compound & space group & method & basal-plane ρ$_{e}$-ph at 300 K [μΩ-cm] & c-axis resistivity due to electron-phonon scattering at 300 K [μΩ-cm] & electron-phonon coupling parameter & conduction-electron mean free path at 300 K [nm] \\
\hline
CaHfIr$_{2}$Al & I$\bar{4}$m2 & r2SCAN & 28.38 & 21.88 & 0.293 & 7.720 \\